DFT results

ZrHf2NbSi4 (space group Pmmm) by PBEsol → volume 17 Å³/atom
TiSi2NbC4 (space group P3m1), ε_biax = -0.8% in the (0001) plane by RPBE → near-Fermi-level density of states (DOS, window half-width ≈ 0.2 eV) 0.320 states/eV per atom
NaLiTaNbO6 (space group R3), ε_biax = +1% in the (10-10) plane by PBE0@PBE → computed VBM–CBM gap 5.8 eV
C36 NbCo2 (space group P63/mmc) by LDA → computed VBM–CBM gap 0.0 eV; vs measured: NbCo2 (MgCu2 type, Fd-3m): band gap = 0 eV (a metal, no gap)